DFT results

At the DFT-LDA level, SnGe4S3Te2 [R3m] (biaxially strained by +1.6% in the (0001) plane) (remark: doubtful: the gap is so narrow that the bands may be inverted) shows an electron effective mass of 0.11 electron masses.